First-principles data

| compound | symmetry | system | functional | remark | result |
|---|---|---|---|---|---|
| orthorhombic LaAsS | Pnma | - | r2SCAN meta-GGA | - | mean phonon frequency (La) 117 cm-1; mean phonon frequency (As) 140 cm-1; mean phonon frequency (S) 223 cm-1 |
| orthorhombic barium gallate | Ama2 | at 300 K | r2SCAN meta-GGA | - | lattice thermal conductivity within one 100 nm grain (a) 1.3 W/(m K); lattice thermal conductivity within one 100 nm grain (b) 1.1 W/(m K); lattice thermal conductivity within one 100 nm grain (c) 0.97 W/(m K) |
| orthorhombic Ga2Te2S | Imm2 | p-type conduction | r²SCAN + spin-orbit coupling | - | highest power factor over relaxation time (with a coefficient of at least 100 microvolt per K, 300 K) 7.6 ×10¹⁰ W/(m K² s) |
| monoclinic Sr6CoRu2O12 | C2/m | at 600 K | r²SCAN+U | - | lattice thermal conductivity within one 100 nm grain (a) 1.5 W/(m K); lattice thermal conductivity within one 100 nm grain (b) 1.7 W/(m K); lattice thermal conductivity within one 100 nm grain (c) 1.4 W/(m K) |
| Ba5OSe4 | I4 | holes | HSE06 + spin-orbit coupling | - | highest power factor over relaxation time (300 K) 13 ×10¹⁰ W/(m K² s); highest power factor over relaxation time (600 K) 30 ×10¹⁰ W/(m K² s); highest power factor over relaxation time (900 K) 42 ×10¹⁰ W/(m K² s) |
| monoclinic lithium hexafluorozirconate | C2/c | electrons as charge carriers | r²SCAN + spin-orbit coupling | The electrons are so heavy that they may hop rather than move in bands, which the calculation assumes | Seebeck coefficient at 900 K (doping 1e+18 per cm³) -829 μV/K; Seebeck coefficient at 900 K (doping 1e+19 per cm³) -631 μV/K; Seebeck coefficient at 900 K (doping 1e+20 per cm³) -432 μV/K; Seebeck coefficient at 900 K (doping 1e+21 per cm³) -231 μV/K |
| SrCuInS3 | P21/m | electrons | HSE06 + spin-orbit coupling | - | Seebeck coefficient at 600 K (doping 1e+18 per cm³) -430 μV/K; Seebeck coefficient at 600 K (doping 1e+19 per cm³) -243 μV/K; Seebeck coefficient at 600 K (doping 1e+20 per cm³) -118 μV/K; Seebeck coefficient at 600 K (doping 1e+21 per cm³) -83 μV/K |
| trigonal HfAl4C4 | P-3m1 | - | PBEsol + spin-orbit coupling | - | phonon energy below which half of the resistivity at 77 K lies 15 meV |